Calculated properties

| Formula | Symmetry | Case | Theory | Result |
|---|---|---|---|---|
| As1 Rh2 Sb1 Ti2 | Pm, #6 | interstitial H atom | r²SCAN with HSE06 band edges | transition level above valence band (+1/-1) 0.93 eV; transition level below conduction band (+1/-1) 0.57 eV |
| ZnGa2SiAs4 | I-42m | Mg on Ga's site | HSE06 | transition level above valence band (0/-1) 0.02 eV; transition level below conduction band (0/-1) 1.66 eV |